Computed values

| Formula | Space group | Case | Theory | Remark | Result |
|---|---|---|---|---|---|
| ordered GaSe₀.₅S₀.₅ | - | ultrathin sheet | r²SCAN | - | ionization potential 6.17 eV |
| Ca4La4Ag16Si15Ge | I4mm | - | r2SCAN+SOC | - | DOS within ~0.4 eV of EF 0.267 states/eV per atom |
| Mn1 S6 Sc3 | R3, #146 | La at the Sc position (site 1 of 3), 1 of 9 replaced | SevenNet-0 (machine-learned potential) | - | substitutional energy -0.39 eV |
| ordered Hg₀.₅Zn₀.₅S | Pmc2₁, #26 | (010) surface, film 13.8 angstroms in thickness | PBEsol | - | ionization potential 5.67 eV |
| CoNi2CuAl4 | R-3m | neutral Cu vacancy, 32-atom cell | HSE06 | - | DOS within ~0.4 eV of EF 0.253 states/eV per atom |
| Cl6 Fr2 In1 Li1 | Fm3̄m, #225 | neutral Fr monovacancy, 30-atom supercell | HISS | - | calculated widest DOS gap near the Fermi level EF 4.664 eV; calculated highest occupied to lowest unoccupied eigenvalue gap 0.000 eV; largest local spin magnetic moment μ_spin 0.098 μB |
| Cd1 Fr1 P1 | P4/nmm, #129 | (100) surface, film 15.7 angstroms in thickness | mBEEF | - | ionization potential 3.17 eV |
| ordered Sn₀.₇₅Ge₀.₂₅Te | P4/mmm, #123 | - | PET-OMAD-S (machine-learned potential) | - | volume 29.6 Å³ per atom |
| Bi1 Li1 O6 Sc2 | R3, #146 | - | SevenNet-l3i5 (machine-learned potential) | - | bulk modulus B0 104 GPa |
| C4 Nb3 Sc2 | C2/m, #12 | - | r²SCAN | - | volume 12.9 Å³ per atom |
| Ag2 Al1 Y1 | Fm3̄m, #225 | (110) surface, film 9.5 angstroms in thickness | LDA | - | calculated band gap 0.00 eV |
| C4 Mo3 Nb1 Ti4 | R3m, #160 | neutral antisite Mo on the Ti sublattice (site 1 of 2), 24-atom supercell, elemental reference states | r2SCAN+D3(BJ)-ATM | - | defect formation energy 1.16 eV |
| C4 Hf1 V3 | R3̄m, #166 | (112̄0) surface, film 7.5 angstroms in thickness | HSE06 | - | DOS within ~0.2 eV of EF 0.299 states/eV per atom |
| Re2 S1 Se1 Te2 | - | Po at the S position in a sheet, 1 of 6 replaced | r²SCAN | doubtful | electron affinity 4.00 eV |
| ordered InAs₀.₈Sb₀.₂ | I4̄, #82 | - | MACE-MPA-0 (machine-learned potential) | - | volume 30.9 Å³ per atom |
| Ag1 F2 Na1 | R3̄m, #166 | (100) surface, film 13.6 angstroms in thickness | PBEsol | - | ionization potential 5.83 eV |
| Al1 Ga3 N3 P1 | Pm, #6 | - | r²SCAN | - | density 4.852 g/cm³; average nearest-neighbor distance 1.978 angstrom; lattice constant a 5.453 angstrom; unit-cell parameter b 3.337 angstrom; cell length c 5.816 angstrom; β (conventional cell) 90.18 ° |
| Al1 As1 S1 Si1 | P3m1, #156 | - | r2SCAN+D3(BJ) | - | formation energy -0.59 eV atom⁻¹ |
| Mn1 Pd6 Pt2 | C2/m, #12 | - | MACE-MPA-0 (machine-learned potential) | not the ground state | volume 15.3 Å³ per atom |
| ordered Rb₀.₆Li₀.₄I | Immm, #71 | (010) surface, film 6.1 angstroms in thickness | HISS | - | electron affinity 1.62 eV |
| Mo13 Nb1 Ta2 | P4/mmm, #123 | - | HISS | - | calculated band gap 0.00 eV |
| Co2 Mn1 Ti8 W1 | C2/m, #12 | - | PBEsol | - | DOS within ~0.4 eV of EF 1.299 states/eV per atom |
| Ti2GaGe3 | Amm2 | (110) surface, 7.7 Å film | LDA | doubtful: it includes the strain energy of another functional's geometry | E_surf 1.62 J m⁻² |
| Ag1 Cu1 In2 S4 | I4̄2m, #121 | - | PET-OMat-S (machine-learned potential) | - | formation energy -0.47 eV atom⁻¹ |
| Ba3 Pt4 Sn4 | I4̄3m, #217 | - | LDA | - | DOS within ~0.4 eV of EF 0.604 states/eV per atom |
| Fe5 Nb1 V4 | P4/mmm, #123 | (110) surface, film 5.9 angstroms in thickness | PET-OMat-S (machine-learned potential) | - | E_surf 2.52 J m⁻² |
| Ca1 Hg2 | P6/mmm, #191 | - | PBEsol | - | volume 24.4 Å³ per atom |
| Hf1 S3 | P2₁/m, #11 | Ge at the S position (site 3 of 3), 1 of 24 replaced | PBEsol | doubtful: it includes the strain energy of another functional's geometry | substitutional energy 4.30 eV |
| Co1 Cu2 O2 Se2 Sr2 | I4/mmm, #139 | (100) surface, film 5.8 angstroms in thickness | PBEsol | - | E_surf 0.89 J m⁻² |
| pyrite-type RhO₂ | - | (001) surface, film 14.4 angstroms in thickness | HSE06 | - | DOS within ~0.2 eV of EF 0.587 states/eV per atom |
| C2 Sb1 Sc4 Sn1 | P6̄m2, #187 | neutral Sb monovacancy, 32-atom supercell | HSE06 | - | DOS within ~0.4 eV of EF 0.291 states/eV per atom |
| Nb1 Ni1 Si2 Ta1 | Cm, #8 | - | MACE-MPA-0 (machine-learned potential) | - | bulk modulus B0 224 GPa |